Task: estimate the vdW-DF-cx+SOC result for a (001)-oriented film of Fe3Pt2 (approx. thickness: 9 Å, orientation: {100} (parent cubic basis), substitution: Co for outermost Fe).
Answer: total magnetic moment per atom 1.49 μB/atom

Task: estimate the optPBE-vdW result for the (010) facet of PtAu4Ag (space group Cmc2_1) (film 22.1 angstroms in thickness) (remark: doubtful: the cells may differ in a second way, such as a distortion that only some of them made, so their differences needn't come from the stated change).
Answer: work function 5.16 eV

Task: estimate the HSE06 result for the (110) facet of KBaSb (space group F-43m) (film 14.4 angstroms in thickness).
Answer: E_vac − E_VBM 3.32 eV

Task: estimate the LDA result for La-site Hf in LaRuFeP2 (space group I-4m2) (1 out of 5).
Answer: electronic DOS in a window of about ±0.4 eV centered on the Fermi energy 0.587 states/eV per atom

Task: estimate the MACE-MPA-0 (machine-learned potential) result for the (001) facet of ordered CaIrGa0.5Al0.5 (space group C2/c) (film 4.2 angstroms in thickness).
Answer: specific surface energy 0.89 J/m2

Q: What does optB86b-vdW give for Zn-site Hg (next to 1 Rh, 9 Ti and 4 Zn) in Ti3RhZn2 (space group P4mm) (1 out of 8)?
A: The electronic DOS in a window of about ±0.4 eV centered on the Fermi energy is 0.840 states/eV per atom.

Task: estimate the optB88-vdW result for B substituting for C (site 1 of 3) in Nb2V2C3 (space group R3m) (1 in 12).
Answer: electronic DOS in a window of about ±0.4 eV centered on the Fermi energy 0.618 states/eV per atom

Q: What does MACE-MPA-0 (machine-learned potential) give for Mg4Zn3 (space group P63/m)?
A: The incompressibility is 42 GPa.